compound	method	remark	ΔE_seg (reference: same defect in bulk TiN, negative = segregation favored) [eV]
diffusion of the N self-interstitial along the Σ5 (210)[001] symmetric tilt grain boundary in rock-salt TiN	PBEsol	not checked against measurements	-3.85